DFT results

We ran MACE-MPA-0 (machine-learned potential) on SnHfSiO6 [P2221] (P2221 order with 0% unlike pairs) and found that its formation energy per atom is -2.59 eV atom⁻¹.
When Sr2PbSnO6 [C2/m] is calculated with MACE-MPA-0 (machine-learned potential), the volume is 14.6 Å³/atom.
When InGa$_2$N$_3$ (indium gallium nitride) [No. 44] is calculated with RPBE, the volume is 13.6 Å³/atom.
When VGe$_2$Sb [No. 160] (-1.6% biaxial strain in the (0001) plane) is calculated with PBEsol, the a is 3.574 Å, the lattice parameter c is 20.38 Å, the density is 7.026 g cm⁻³, the average nearest-neighbor distance ⟨d$_{NN}$⟩ is 2.561 Å, the distance from germanium to the closest atom in its first coordination shell is 2.509 Å and the longest Ge–X distance (X = first-shell neighbor) is 2.993 Å.